Crystal	Space group	Case	Functional	Remark	Result
PtNiAl4	I422	-	DFT (LDA)	doubtful: it includes the strain energy of another functional's geometry	formation energy -0.59 eV per atom
Cu6SbAsSe8	Amm2	ε_biax = -0.75% in the (001) plane	DFT-PBEsol	-	atomic volume 21.5 Å^3/atom